Calculated properties

| Compound | Space group | Case | Theory | Result |
|---|---|---|---|---|
| Al6Co5 | Immm | -0.8% strain applied along the [100] axis | HSE06 hybrid DFT | volume 12 Å³ per atom |
| BiInSb2S3Te3 | Cm | Cm configuration, 67% heteroatomic pairs | r2SCAN+D3(BJ) | optical absorption threshold at 10 per micron 1.007 eV; reflectivity at 589 nm 52.19 %; refractive index n (λ = 589 nm) 4.665; extinction coefficient at 589 nm 2.634; refractive index n (λ = 193 nm) 1.214; extinction coefficient at 193 nm 1.614 |
| Ta3Ba4LiO12 | Im-3m | - | GGA-PBEsol | optical transition energy (median) 7.865 eV; isotropic Poisson ratio (VRH) 0.236; polycrystalline longitudinal sound velocity 5.706 km/s; shear sound speed (polycrystalline) 3.355 km/s; Debye temperature from elastic wave velocities 463.4 K |
| B4N2PSb | Cm | - | rev-vdW-DF2 | heat of formation 0.0 eV atom⁻¹ |